Calculated properties

With r2SCAN meta-GGA, we obtain for a Sc substitutional on Al in cubic ordered Ga0.25Al0.75P in P-43m, #215 (chemically ordered alloy) a Bader charge of the Sc atom (defect charge 0) of 1.72 e. Calculations on a neutral Sc atom on Al's site in clean AlN(11-20) (1.07 nm² cell) with r2SCAN+rVV10 (remark: charges from the smooth valence density) yield a Bader charge of the Sc atom (in the top atomic layer) of 1.87 e, a Bader charge of the Sc atom (in the second atomic layer) of 1.87 e, a Bader charge of the Sc atom (in the third atomic layer) of 1.87 e, a Bader charge of the Sc atom (in the fourth atomic layer) of 1.87 e and a Bader charge of the Sc atom (in the fifth atomic layer) of 1.87 e.